Computed values

formula & symmetry & theory & result \\
\hline
Zr5AgHg2 & P42/mcm & GGA-PBEsol & bulk modulus B 114 GPa \\
O4 Ra2 Sn1 & I4/mmm & r²SCAN & formation energy -2.49 eV/atom \\
NiCoO2 & R-3m & r2SCAN+U & formation energy -0.89 eV/atom \\
Fe23 Ru1 S47 Te1 & Pm & r²SCAN & density 5.06 g/cm³; formation energy with respect to competing phases 26 meV atom⁻¹; E$_{coh}$ per atom 4.02 eV/atom \\
Ti9O17 & P-1 & r2SCAN+U & bulk modulus B 205 GPa \\
Ca3 Hf1 O9 Si2 & P2$_{1}$/c & r²SCAN & calculated E$_{g}$ 5.38 eV \\
Al1 Bi1 O6 Sr2 & P2$_{1}$/c & r²SCAN & net spin moment 0.00 μ_B/atom \\
Cu1 O3 Y1 & P6$_{3}$/mmc & r2SCAN+U & net spin moment 0.00 μ_B/atom \\